DFT results

When Rb₃AuGe₄ [Pmmn] (constrained to the Cs₃AuGe₄ lattice) is calculated with LDA (remark: doubtful), the average electron effective mass is 0.35 m_e. When Ga3BPAs2Sb [P1] is calculated with r2SCAN, the volume per atom is 20.8 Å3/atom.